C12H8FN3 (P-1) / r2SCAN+rVV10 / average QTAIM atomic volume of C: 9.8 Å^3 / average QTAIM atomic volume of H: 6.2 Å^3 / average QTAIM atomic volume of N: 13.2 Å^3 / average QTAIM atomic volume of F: 16.9 Å^3
Y3ZrZn2 (P4/mmm) / r2SCAN / atomic volume: 24.4 Å³ per atom
N₄PtTi₆ (Cmcm) / r2SCAN / platinum 5d density of states at the Fermi energy per eV per platinum atom: 0.30 / titanium 3d density of states at the Fermi energy per eV per titanium atom: 0.68 / nitrogen 2p density of states at the Fermi energy per eV per nitrogen atom: 0.072
FeNi₂ (C2/m) / r2SCAN / atomic volume: 11.0 Å³ per atom
CaHfK₂Se₄ (P2/m) / r2SCAN+rVV10 / b-axis hole effective mass: 0.25 m0 / m_h at 2° to [100]: 0.90 m0 / hole effective mass at 2° from the normal to the ab plane: 2.8 m0
AuMgNaTe₂ (P2/c) / r2SCAN+rVV10 / electron effective mass m_n* (density of states): 1.0 m0 / conduction-band effective DOS at 300 K: 2.5e+19 per cm³ / splitting between the lowest and second-lowest conduction bands: 0.60 eV / hole eff. mass: 0.61 m0 / hole density-of-states effective mass: 0.68 m0 / effective density of states for holes at T = 300 K: 1.4e+19 per cm³
N₃PV (Amm2) / r2SCAN / reflectance (λ = 450 nm): 27 % / reflectance (λ = 550 nm): 27 % / reflectance (λ = 633 nm): 29 % / reflectance (λ = 650 nm): 30 %
Cu3PdO6 (P2/m) / r2SCAN / Cu 3d orbital occupancy per atom: 9.0 / DOS-weighted average of E − E_F over occupied Cu 3d states: -3.33 eV / Pd 4d orbital occupancy per atom: 7.9 / DOS-weighted average of E − E_F over occupied Pd 4d states: -4.10 eV / O 2p orbital occupancy per atom: 4.9 / DOS-weighted average of E − E_F over occupied O 2p states: -3.93 eV
Ca2Pd3Cu (R-3m) / r2SCAN / zz component of the Ca electric-field-gradient tensor in its principal axis system: -0.24 ×10²¹ V/m² / η of the EFG at Ca: 0.00 / magnitude of e²qQ/h at the Ca site: 0.235 MHz / highest NQR transition frequency for Ca: 0.050 MHz / zz component of the Pd electric-field-gradient tensor in its principal axis system: -12.4 ×10²¹ V/m² / η of the EFG at Pd: 0.48
Fe₃IrSi₄ (R3) / r2SCAN / bulk resistivity times mean free path along the axis where the product is largest: 29.6 ×10⁻¹⁶ Ω m²
BEu₂Os₂Si₂ (C2/m) / r2SCAN / zz component of the Eu electric-field-gradient tensor in its principal axis system: -5.29 ×10²¹ V/m² / η of the EFG at Eu: 0.19 / magnitude of e²qQ/h at the Eu site: 116 MHz / highest NQR transition frequency for Eu: 34.4 MHz / zz component of the Si electric-field-gradient tensor in its principal axis system: 4.47 ×10²¹ V/m² / η of the EFG at Si: 0.74
Pd₃Pt₂V (Cmmm) / r2SCAN / vanadium 3d density of states at the Fermi energy per eV per vanadium atom: 1.86 / palladium 4d density of states at the Fermi energy per eV per palladium atom: 0.70 / platinum 5d density of states at the Fermi energy per eV per platinum atom: 0.81